Simulation summary

With r²SCAN, we obtain for a Zn atom (bonded to 4 O at 1.90 to 2.06 Å) in a-InGaZnO4 at a low density of 5.53 g/cm³ (defect-free, quenched sample 2) (remark: such values missed their lab check; a learned potential made the glass) a ⁶⁷Zn NMR quadrupolar coupling parameter C_Q of -25.5 MHz and an asymmetry parameter of the nuclear quadrupole interaction of 0.89.